Simulation summary

ZnMg3O4 (P-6m2) by revTPSS -> calculated band gap E_g 2.34 eV
Sn6STe5 (P-3m1), under an applied pressure of 2 GPa by HSE06 -> cell volume per atom 29.4 Å³/atom
NaLiH4O2BrI (Pm), at 4 GPa by r2SCAN (remark: without LO-TO splitting) -> highest optical phonon frequency at Γ 3527 1/cm
aluminum tetraoxycarbide (Al4CO4) (Cmc21), under biaxial strain of -0.5% in the (001) plane by MS-PBEl -> calculated band gap E_g 4.33 eV